Simulation summary

GaBa5 (#123)
functional: rVV10
lowest Γ-point phonon frequency excluding acoustic modes (imaginary reported as negative): 24.05 cm^-1

Y5PdTe4, (110) film, about 13 Å thick (on the ordered crystal's own axes)
functional: HSE06 hybrid DFT
calculated bandgap energy: 0.0 eV

KAgRuCl6 (P312), Se substituting for Cl, 16.7% Se
functional: HSE06 hybrid DFT
remark: doubtful
calculated largest energy gap near the Fermi level: 1.206 eV

AlPt2Mg (#123), (1 1 0) slab, 10.2 Å film
functional: r2SCAN meta-GGA
mean nearest-neighbor separation: 2.620 angstrom
z_max − z_min of the slab's atomic positions: 8.678 angstrom
shortest interatomic distance: 2.479 angstrom

TiS2I2 (C2/m)
functional: HSE06+D3
calculated largest energy gap near the Fermi level: 1.694 eV
calculated gap between the highest occupied and lowest unoccupied levels: 1.694 eV

BiSnIn (#156), (11-20) slab, 6.8 Å film
functional: r2SCAN+SOC
remark: doubtful: it includes the strain energy of another functional's geometry
specific surface energy: 0.2 J/m2

FeMo3Ta2 (#166)
functional: SevenNet-0 (machine-learned potential)
elastic constant C44: 33.31 GPa
highest phonon frequency at q = 0 for the cell used in the calculation: 281.8 cm^-1
polycrystalline Poisson's ratio ν (Hill average): 0.418
polycrystalline longitudinal sound velocity: 4.475 km s⁻¹
transverse acoustic velocity v_T in polycrystalline form: 1.676 km s⁻¹
θ_D^el: 224.7 K

CaRhN (P42/mmc), Mn substituting for Rh, 1 in 8
functional: TM
remark: doubtful: it includes the strain energy of another functional's geometry
substitution energy: -0.3 eV